Simulation summary

RPBE run on Σ19 (532)[-111] STGB in fcc Cu (remark: not checked against measurements) finished: work of separation of the interface = 1.90 J m⁻²
r2SCAN run on the Σ13 (431)[-111] symmetric tilt grain boundary in fcc Ir (remark: not checked against measurements) finished: work of separation of the interface = 4.41 J m⁻²